Simulation summary

1. Co3Pd (Imm2): MACE-MPA-0 (machine-learned potential) bulk modulus 186 GPa
2. ordered Sc<sub>0.6</sub>Ga<sub>0.4</sub>N (Immm): PET-OMat-S (machine-learned potential) bulk modulus 193 GPa
3. In<sub>5</sub>Al<sub>3</sub>P<sub>2</sub>Sb<sub>6</sub> (Pm): DFT (PBEsol) bulk modulus 49 GPa
4. ordered Si<sub>0.5</sub>Sn<sub>0.25</sub>Ge<sub>0.25</sub> (P-4m2): GFN1-xTB (tight binding) bulk modulus 74 GPa
5. zinc-blende indium phosphide (F-43m): DFT (PBEsol) bulk modulus 68 GPa [experiment: bulk modulus 71 GPa (cubic)]
6. In2PSb (R-3m): DFT (PBE) bulk modulus 56 GPa
7. Sc3Al2N5 (Immm): PET-OMat-S (machine-learned potential) bulk modulus 210 GPa
8. HfTaTiRuO<sub>8</sub> (P-1): SevenNet-0 (machine-learned potential) bulk modulus 210 GPa
9. Sc<sub>5</sub>InN<sub>6</sub> (P-3m1): MACE-MPA-0 (machine-learned potential) bulk modulus 184 GPa
10. Sc<sub>2</sub>TaNbO<sub>8</sub> (P2): SevenNet-0 (machine-learned potential) bulk modulus 165 GPa
11. LaYI<sub>6</sub> (R3): SevenNet-l3i5+D3(BJ) (machine-learned potential) bulk modulus 11 GPa
12. Zr3Ti4PdSi8 (Pm): MACE-MPA-0 (machine-learned potential) bulk modulus 134 GPa
13. RuNi<sub>2</sub>Si<sub>6</sub> (P-3m1): PET-OMat-S (machine-learned potential) bulk modulus 152 GPa
14. ordered Cd<sub>0.2</sub>Hg<sub>0.8</sub>Te (I-4m2): PBEsol+D3 bulk modulus 49 GPa
15. CdHg<sub>2</sub>S<sub>3</sub> (Cmc2<sub>1</sub>): Stillinger-Weber (force field) bulk modulus 66 GPa
16. TiCu (Pnma): PET-OMAD-S (machine-learned potential) bulk modulus 130 GPa